Calculated properties

When near-surface outward diffusion of atomic C in the Si-terminated CoSi₂(111) slab (C areal density 2.0 nm⁻², from the energetically preferred site 2.58–5.16 Å below the surface to that in the top 2.58 Å) is calculated with rev-vdW-DF2 (remark: not checked against measurements; the thin clean slab is slightly more stable with its upper planes slid; a whole plane shifted sideways, so it may depend on the slab's size; metastable, as a structure with a displaced host atom lies lower; the saddle leads to a state with a displaced host atom), the overall electronic energy barrier (w/o ZPVE) is 0.70 eV, the shift in activation energy due to zero-point vibrations is -0.05 eV and the frequency prefactor evaluated at 300 °C is 8.6e+12 s⁻¹.